DFT results

Crystal; Symmetry; Method; Energy above the hull (EAH) [meV/atom]; Atomisation energy per atom [eV atom⁻¹]; ρ [g/cm^3]; E_form (SOC) [eV atom⁻¹]
CaAcBiTe; R3m; r²SCAN+rVV10; 70; 4.31; 6.84; -1.526